- tetragonal CoPtNi2Al2 (space group P4mm, tetragonal), cobalt-site zinc, sublattice concentration 1/4: r2SCAN density of states within about 0.4 eV of the Fermi energy 0.617 states/eV per atom, spin polarisation of the electronic states near the Fermi level -15.65 %, net μ_spin per cell 4.232 μB, largest single-site spin moment (m_max) 1.604 μB
- hexagonal MnFe6Ge (space group P-6m2, hexagonal): r2SCAN density of states within about 0.4 eV of the Fermi energy 0.647 states/eV per atom, spin polarisation of the electronic states near the Fermi level -48.48 %, largest single-site spin moment (m_max) 3.830 μB
- orthorhombic AgTeCl3F3 (space group Fmm2, orthorhombic): HSE06 density of states within about 0.4 eV of the Fermi energy 0.154 states/eV per atom
- tetragonal FeRh2S4 (space group I41/amd, tetragonal): LDA density of states within about 0.4 eV of the Fermi energy 0.565 states/eV per atom
- hexagonal Ti2Al (space group P63/mmc, hexagonal), neutral titanium vacancy (11-fold site), 36 atoms per supercell: r²SCAN+rVV10 density of states within about 0.4 eV of the Fermi energy 1.013 states/eV per atom
- YSc3Sb3Te (space group Amm2): SG4 density of states within about 0.4 eV of the Fermi energy 0.351 states/eV per atom
- orthorhombic Mo2Ru5Cu (space group Amm2, orthorhombic): PBEsol density of states within about 0.4 eV of the Fermi energy 0.783 states/eV per atom
- monoclinic CaCu2Sb2O4Se2 (space group C2/m, monoclinic), antimony-site germanium, sublattice concentration 1/8: r²SCAN+D3(BJ) density of states within about 0.4 eV of the Fermi energy 0.302 states/eV per atom
- tetragonal La2PtZn3Ga4 (space group P-4m2, tetragonal): r2SCAN density of states within about 0.4 eV of the Fermi energy 0.419 states/eV per atom
- tetragonal Nb5Se4 (space group I4/m, tetragonal): LDA density of states within about 0.4 eV of the Fermi energy 0.578 states/eV per atom
- tetragonal MgAg2Sn (space group P4/mmm, tetragonal), tin-site aluminum, sublattice concentration 1/8: HSE06 density of states within about 0.4 eV of the Fermi energy 0.254 states/eV per atom
- monoclinic Sc3Co2Ni7 (space group C2/m, monoclinic), neutral cobalt-on-nickel antisite (6-fold site), 36 atoms per supercell: r2SCAN density of states within about 0.4 eV of the Fermi energy 0.829 states/eV per atom, spin polarisation of the electronic states near the Fermi level -43.54 %, net μ_spin per cell 14.3 μB, largest single-site spin moment (m_max) 1.747 μB
- Sr2LaAl2Ge4 (space group C2/m): vdW-DF-cx density of states within about 0.4 eV of the Fermi energy 0.393 states/eV per atom
- monoclinic Ti6PtNiSi8 (space group Pm, monoclinic): HSE06 density of states within about 0.4 eV of the Fermi energy 0.427 states/eV per atom
- rhombohedral Hf6NO (space group R-3, rhombohedral), nitrogen-site phosphorus, sublattice concentration 1/4: HSE06 density of states within about 0.4 eV of the Fermi energy 0.316 states/eV per atom
- tetragonal SrCa2YPt (space group P4/mmm, tetragonal), neutral yttrium vacancy, 30 atoms per supercell: r²SCAN+D3(BJ) density of states within about 0.4 eV of the Fermi energy 0.818 states/eV per atom